Simulation summary

* Cu self-adatom at a close-packed step on Cu(100): transition-state theory on r2SCAN+rVV10 (remark: this method missed its lab check on barriers) hopping rate per path for step descent at 25 °C 0.0025 s⁻¹, hopping rate per path for step descent at 100 °C 2.8 s⁻¹, hopping rate per path for step descent at 250 °C 8600 s⁻¹, hopping rate per path for step descent at 400 °C 730000 s⁻¹